Computed values

optB86b-vdW on r2SCAN geometries gives dissolved Sc in WC (space group P-6m2) (rich limits set by the pure elements or spontaneous vacancies, ignoring other compounds) (remark: the same calculation in r2SCAN missed its lab check; may not be converged with the cell's size; this route is in doubt) an equilibrium activation energy for diffusion by the W vacancy mechanism, relative to its most stable site (W-rich limit) of 9.74 eV and an equilibrium activation energy Q for diffusion via W vacancies in the C-rich limit, measured from its lowest-energy site of 9.25 eV.